r2SCAN+rVV10 gives SrPbI4 (Pmc21) a formation energy of -1.30 eV/atom.

r²SCAN gives YAlC (Cmcm) a formation energy of -0.51 eV/atom.

r²SCAN gives CaHI (P4/nmm) a hole mass in the heaviest direction of 2.16 mₑ, a holes' distance to the next band at their edge of 0.44 eV, an electrons' least distance to the next band, among the states near their edge of 0.00 eV, a holes' least distance to the next band, among the states near their edge of 0.33 eV and a mean hole mass within the layers in r2SCAN of 2.16 mₑ.

r²SCAN gives MgPtSn (P4_2/mmc) a formation energy of -0.73 eV/atom.

HSE06 gives CeTh2O4Se2 (I4mm) a calculated least direct gap of 0.87 eV.

r²SCAN gives LiPd2Te (Fm-3m) a net magnetic moment of 0.00 μB/atom.

r²SCAN predicts that Co2(CN2)3 (R-3c) has a static dielectric constant of 14.4.

r2SCAN+rVV10 predicts that PdSnSe (Pca21) has a density of 8.08 g/cm³, an energy above competing phases of -43 meV/atom, a cohesive energy of 4.08 eV/atom and a states at Fermi level of 0.05 per eV per atom.